OH-terminated amorphous SiO$_{2}$ (4.1 OH nm⁻²), reaction C2H2N3* + H2 → triazole + H* at a full inhibitor layer of 1,2,4-triazole (bound by triazole + OH* → C2H2N3* + H2O; 3.4 per nm²), in-plane cell area 1.45 nm², pressure of the gas 10 Pa by transition-state theory on r2SCAN+rVV10 (remark: this method missed its lab check on layers' densities and losses; one patch of a glass that a learned potential made; the slab has a lower form) => log10 of the rate constant of desorption of the gaseous product in s⁻¹ (250 °C) 10.7, log10 of the reaction probability per collision (250 °C) -15.5
a-Si$_{3}$N$_{4}$ with an areal density of 4.3 per nm² for NH$_{2}$ and 4.3 per nm² for NH, reaction N-H* + SiMe2(NMe2)2 → N-SiMe2(NMe2)* + HNMe2 (SiMe2(NMe2)2 = bis(dimethylamino)dimethylsilane), in-plane cell area 1.16 nm², pressure of the gas 10 Pa by transition-state theory on ωB97M-V//r2SCAN+rVV10 (remark: not checked against measurements; its edge-sharing tetrahedra may be unusually reactive; one patch of a glass that a learned potential made; the slab has a lower form) => log10 of the rate constant of desorption of the gaseous product in s⁻¹ (250 °C) 12.9